Simulation summary

When an In atom (bonded to 6 O; 3.72 Å from the defect) at an O vacancy (charge 0; the missing O was bonded to 2 In and 2 Ga; nearest metals Ga at 1.6 Å, Ga at 1.7 Å, In at 2.6 Å, In at 2.8 Å and Ga at 3.4 Å) in amorphous In-Ga oxide (In:Ga = 2:1) is calculated with LAK on r2SCAN geometries (remark: such values missed their lab check, which had only other elements; a learned potential made the glass; includes a lasting rearrangement of the glass), the quadrupole coupling C_Q of ¹¹⁵In is 183 MHz.
We ran r2SCAN meta-GGA on an In atom (bonded to 6 O at 2.12 to 2.36 Å) in non-crystalline In–Ga–Zn oxide with [In]:[Ga]:[Zn] = 2:3:1 (undefected host, quenched structure no. 3) (remark: such values missed their lab check, which had only other elements; a learned potential made the glass) and found that its quadrupole coupling C_Q of ¹¹⁵In is 224 MHz and its field-gradient asymmetry η is 0.24.
When an In atom (bonded to 5 O; 3.15 Å from the defect) at interstitial H (charge +1; as a hydroxyl; nearest metals In at 2.6 Å, In at 2.7 Å, In at 2.7 Å, Zn at 2.9 Å and Ga at 2.9 Å) in amorphous In-Ga-Zn oxide (In:Ga:Zn = 5:1:6) is calculated with HSE06 on r2SCAN geometries (remark: such values missed their lab check, which had only other elements; a learned potential made the glass; includes a lasting rearrangement of the glass), the quadrupole coupling C_Q of ¹¹⁵In is 116 MHz.
When an In atom (bonded to 5 O; 3.10 Å from the defect) at interstitial H (charge -1; as H on metal; nearest metals Ga at 1.7 Å, Zn at 2.2 Å, In at 2.2 Å, Zn at 2.8 Å and In at 3.1 Å) in non-crystalline In–Ga–Zn oxide with [In]:[Ga]:[Zn] = 1:1:2 is calculated with LAK on r2SCAN geometries (remark: such values missed their lab check, which had only other elements; a learned potential made the glass; usually not the lowest form at this charge; the sign means little, as η is near 1), the quadrupole coupling C_Q of ¹¹⁵In is -194 MHz.
We ran LAK on r2SCAN geometries on an In atom (with a share of the trapped electrons; neighbours O at 2.12, 2.18, 2.20 and 2.26 Å; nearest metal In at 2.92 Å; 3.71 Å from the defect) at interstitial H (charge -1; as a hydroxyl; nearest metals In at 2.5 Å, In at 2.5 Å, In at 2.5 Å, Ga at 2.9 Å and Ga at 3.1 Å) in In-Ga-O in the amorphous phase (In:Ga at. ratio 1:2) (remark: such values missed their lab check, which had only other elements; a learned potential made the glass; metals trap two of the electrons, and in HSE06 such forms are almost never as stable as charge +1; includes a lasting rearrangement of the glass) and found that its quadrupole coupling C_Q of ¹¹⁵In is -202 MHz and its field-gradient asymmetry η is 0.77.
When an In atom (bonded to 6 O at 2.14 to 2.31 Å) (the higher in coupling of 2 such) in non-crystalline In–Ga–Zn oxide with [In]:[Ga]:[Zn] = 10:1:1 (undefected host, quenched structure no. 7) is calculated with r2SCAN meta-GGA (remark: such values missed their lab check, which had only other elements; a learned potential made the glass), the quadrupole coupling C_Q of ¹¹⁵In is 247 MHz and the field-gradient asymmetry η is 0.07.
When an In atom (bonded to 6 O at 2.10 to 2.44 Å) in amorphous In-Zn oxide (In:Zn = 5:1) (defect-free, quenched sample 4) is calculated with r2SCAN meta-GGA (remark: such values missed their lab check, which had only other elements; a learned potential made the glass), the quadrupole coupling C_Q of ¹¹⁵In is 190 MHz and the field-gradient asymmetry η is 0.59.
We ran r2SCAN meta-GGA on an In atom (bonded to 6 O at 2.08 to 2.41 Å) in non-crystalline In–Ga–Zn oxide with [In]:[Ga]:[Zn] = 2:1:3 (undefected host, quenched structure no. 3) (remark: such values missed their lab check, which had only other elements; a learned potential made the glass) and found that its quadrupole coupling C_Q of ¹¹⁵In is 196 MHz and its field-gradient asymmetry η is 0.48.
We ran r2SCAN meta-GGA on an In atom (bonded to 6 O; 2.60 Å from the defect) at interstitial H (charge -1; as a hydroxyl; nearest metals Ga at 2.3 Å, Ga at 2.6 Å, In at 2.6 Å, In at 2.9 Å and Ga at 3.1 Å) in amorphous In-Ga oxide (In:Ga = 1:1) (remark: such values missed their lab check, which had only other elements; a learned potential made the glass; metals trap two of the electrons, and in HSE06 such forms are almost never as stable as charge +1; includes a lasting rearrangement of the glass) and found that its quadrupole coupling C_Q of ¹¹⁵In is 266 MHz and its field-gradient asymmetry η is 0.29.
We ran LAK on r2SCAN geometries on an In atom (bonded to 6 O; 2.76 Å from the defect) at an O vacancy holding two H (charge +2; as one H on metal and a hydroxyl; the missing O was bonded to 3 In; nearest metals In at 2.1 Å, In at 2.1 Å, In at 2.2 Å, In at 3.0 Å and In at 3.5 Å) in amorphous In-Ga-Zn oxide (In:Ga:Zn = 4:1:1) (remark: such values missed their lab check, which had only other elements; a learned potential made the glass; the structure isn't a minimum in HSE06) and found that its quadrupole coupling C_Q of ¹¹⁵In is -193 MHz.
When an In atom (bonded to 5 O; 3.24 Å from the defect) at an O vacancy (charge +2; the missing O was bonded to 1 In, 1 Ga and 1 Zn; nearest metals In at 2.1 Å, Ga at 2.1 Å, Zn at 2.4 Å, In at 3.2 Å and Ga at 3.3 Å) in non-crystalline In–Ga–Zn oxide with [In]:[Ga]:[Zn] = 3:1:1 is calculated with r2SCAN meta-GGA (remark: such values missed their lab check, which had only other elements; a learned potential made the glass), the quadrupole coupling C_Q of ¹¹⁵In is -145 MHz and the field-gradient asymmetry η is 0.85.
We ran r2SCAN meta-GGA on an In atom (bonded to 5 O at 2.08 to 2.20 Å) in In-Zn-O in the amorphous phase (In:Zn at. ratio 1:2) (undefected host, quenched structure no. 3) (remark: such values missed their lab check, which had only other elements; a learned potential made the glass) and found that its quadrupole coupling C_Q of ¹¹⁵In is -187 MHz and its field-gradient asymmetry η is 0.73.
When an In atom (with a share of the trapped electrons; neighbours O at 2.15, 2.23 and 2.44 Å; H at 1.99 Å; nearest metal In at 2.95 Å; 1.55 Å from the defect) at an O vacancy with one H 2.6 Å away (charge -1; as H on metal; the missing O was bonded to 3 In; the metals nearest to the vacant site are In at 1.6 Å, In at 2.2 Å, In at 2.5 Å, In at 2.8 Å and Ga at 3.0 Å) in In-Ga-O in the amorphous phase (In:Ga at. ratio 3:1) is calculated with LAK on r2SCAN geometries (remark: such values missed their lab check, which had only other elements; a learned potential made the glass; it may ionize in a larger cell; metals trap two of the electrons, and in HSE06 such forms are almost never as stable as charge +1), the quadrupole coupling C_Q of ¹¹⁵In is -330 MHz and the field-gradient asymmetry η is 0.49.
We ran r2SCAN meta-GGA on an In atom (bonded to 5 O; to 6 O without the defect; 2.15 Å from the defect) at an O vacancy (charge 0; the missing O was bonded to 1 In, 1 Ga and 1 Zn; nearest metals Ga at 1.4 Å, Zn at 1.6 Å, In at 2.1 Å, Zn at 3.3 Å and Zn at 3.4 Å) in amorphous In-Ga-Zn oxide (In:Ga:Zn = 5:1:3) (remark: such values missed their lab check, which had only other elements; a learned potential made the glass) and found that its quadrupole coupling C_Q of ¹¹⁵In is 256 MHz and its field-gradient asymmetry η is 0.70.
When an In atom (bonded to 6 O at 2.16 to 2.31 Å) in amorphous In-Zn oxide (In:Zn = 1:3) (defect-free, quenched sample 6) is calculated with HSE06 on r2SCAN geometries (remark: such values missed their lab check, which had only other elements; a learned potential made the glass), the quadrupole coupling C_Q of ¹¹⁵In is 82 MHz.
We ran HSE06 on r2SCAN geometries on an In atom (bonded to 6 O at 2.13 to 2.25 Å) in amorphous In-Ga-Zn oxide (In:Ga:Zn = 1:3:2) (defect-free, quenched sample 6) (remark: such values missed their lab check, which had only other elements; a learned potential made the glass) and found that its quadrupole coupling C_Q of ¹¹⁵In is 158 MHz.
When an In atom (bonded to 6 O at 2.05 to 2.60 Å) in non-crystalline In–Ga–Zn oxide with [In]:[Ga]:[Zn] = 2:1:1 (undefected host, quenched structure no. 8) is calculated with r2SCAN meta-GGA (remark: such values missed their lab check, which had only other elements; a learned potential made the glass), the quadrupole coupling C_Q of ¹¹⁵In is -203 MHz and the field-gradient asymmetry η is 0.54.
We ran r2SCAN meta-GGA on an In atom (with a share of the trapped electrons; neighbours O at 2.11, 2.22 and 2.25 Å; nearest metal In at 2.92 Å; 2.64 Å from the defect) at interstitial H (charge -1; as a hydroxyl; nearest metals Ga at 2.3 Å, Ga at 2.5 Å, In at 2.6 Å, In at 3.1 Å and In at 3.2 Å) in non-crystalline In–Ga–Zn oxide with [In]:[Ga]:[Zn] = 3:2:1 (remark: such values missed their lab check, which had only other elements; a learned potential made the glass; metals trap two of the electrons, and in HSE06 such forms are almost never as stable as charge +1; includes a lasting rearrangement of the glass) and found that its quadrupole coupling C_Q of ¹¹⁵In is -338 MHz and its field-gradient asymmetry η is 0.32.
We ran r2SCAN meta-GGA on an In atom (bonded to 5 O; 3.91 Å from the defect) at two interstitial H from a split H2 (charge 0; as one H on metal and a hydroxyl; the metals nearest to either H are Zn at 1.7 Å, In at 2.1 Å, In at 2.6 Å, In at 2.8 Å and In at 2.9 Å) in In-Zn-O in the amorphous phase (In:Zn at. ratio 2:1) (remark: such values missed their lab check, which had only other elements; a learned potential made the glass; the sign means little, as η is near 1) and found that its quadrupole coupling C_Q of ¹¹⁵In is 172 MHz and its field-gradient asymmetry η is 1.
We ran HSE06 on r2SCAN geometries on an In atom (bonded to 4 O and 1 H; to 4 O without the defect; 1.81 Å from the defect) at an O vacancy with one H 3.5 Å away (charge -1; as H on metal; the missing O was bonded to 3 In and 1 Ga; the metals nearest to the vacant site are In at 1.6 Å, In at 1.8 Å, In at 2.2 Å, Zn at 3.5 Å and Ga at 3.6 Å) in InGaZnO₄ with an amorphous structure (remark: such values missed their lab check, which had only other elements; a learned potential made the glass; metals trap two of the electrons, and in HSE06 such forms are almost never as stable as charge +1) and found that its quadrupole coupling C_Q of ¹¹⁵In is -198 MHz.
We ran r2SCAN meta-GGA on an In atom (bonded to 6 O at 2.12 to 2.26 Å) in In-Ga-O in the amorphous phase (In:Ga at. ratio 1:5) (undefected host, quenched structure no. 7) (remark: such values missed their lab check, which had only other elements; a learned potential made the glass) and found that its quadrupole coupling C_Q of ¹¹⁵In is -132 MHz and its field-gradient asymmetry η is 0.39.
We ran r2SCAN meta-GGA on an In atom (with a share of the trapped electrons; neighbours O at 2.10, 2.13, 2.16 and 2.24 Å; nearest metal In at 2.83 Å; 2.65 Å from the defect) at interstitial H (charge -1; as a hydroxyl; nearest metals Zn at 2.4 Å, In at 2.7 Å, In at 2.8 Å, In at 2.8 Å and Ga at 3.4 Å) in non-crystalline In–Ga–Zn oxide with [In]:[Ga]:[Zn] = 4:2:3 (remark: such values missed their lab check, which had only other elements; a learned potential made the glass; it may ionize in a larger cell; metals trap two of the electrons, and in HSE06 such forms are almost never as stable as charge +1; includes a lasting rearrangement of the glass) and found that its quadrupole coupling C_Q of ¹¹⁵In is 360 MHz and its field-gradient asymmetry η is 0.07.
When an In atom (with a share of the trapped electrons; neighbours O at 2.03, 2.26, 2.27 and 2.37 Å; nearest metal Zn at 2.72 Å; 5.41 Å from the defect) at interstitial H (charge -1; as a hydroxyl; nearest metals Zn at 2.4 Å, Zn at 2.4 Å, Zn at 2.6 Å, Zn at 2.8 Å and In at 2.9 Å) in In-Zn-O in the amorphous phase (In:Zn at. ratio 1:5) is calculated with LAK on r2SCAN geometries (remark: such values missed their lab check, which had only other elements; a learned potential made the glass; it may ionize in a larger cell; metals trap two of the electrons, and in HSE06 such forms are almost never as stable as charge +1), the quadrupole coupling C_Q of ¹¹⁵In is -359 MHz and the field-gradient asymmetry η is 0.33.
We ran HSE06 on r2SCAN geometries on an In atom (bonded to 5 O at 2.08 to 2.34 Å) in In-Zn-O in the amorphous phase (In:Zn at. ratio 1:1) (undefected host, quenched structure no. 7) (remark: such values missed their lab check, which had only other elements; a learned potential made the glass) and found that its quadrupole coupling C_Q of ¹¹⁵In is -186 MHz.
When an In atom (bonded to 5 O; 3.59 Å from the defect) at interstitial H (charge -1; as a hydroxyl; nearest metals In at 2.6 Å, Ga at 2.7 Å, In at 2.8 Å, Ga at 2.8 Å and In at 2.8 Å) in non-crystalline In–Ga–Zn oxide with [In]:[Ga]:[Zn] = 2:2:1 is calculated with r2SCAN meta-GGA (remark: such values missed their lab check, which had only other elements; a learned potential made the glass; metals trap two of the electrons, and in HSE06 such forms are almost never as stable as charge +1; includes a lasting rearrangement of the glass), the quadrupole coupling C_Q of ¹¹⁵In is 283 MHz and the field-gradient asymmetry η is 0.23.